{"formula": "cubic BaTiO3", "sg": "Pm-3m", "case": "-0.75% biaxial strain in the (001) plane", "xc": "PBEsol", "remark": "doubtful", "hole effective mass (harmonic mean over directions) [m₀]": 1.103}